Simulation summary

Calculations on a Ta atom (bonded to 5 N, and to N of the surface) of intact adsorbed Ta(NMe2)5 on clean (100) facet of the cubic polymorph of TaN (distorted structure) (adsorbed at an areal density of 0.65/nm²) with r2SCAN ΔSCF on r2SCAN+rVV10 geometries (remark: its lab check passed, but had no case like this; the thin slab distorts; the surface is metastable, as it has a lower form; partly dissociated, with a bond stretched by over 18%; the slab is probably too thin, so it may be 0.4 eV off; less sure for a transition metal in a compound) yield a tantalum 4f7/2 core-electron binding energy shift (ΔCEBE) from the same level in the substrate of 0.54 eV, an initial-state component of the Ta 4f7/2 binding energy shift with respect to the substrate line of 0.47 eV and a final-state term of ΔE_B(Ta 4f7/2) relative to the substrate peak of 0.07 eV.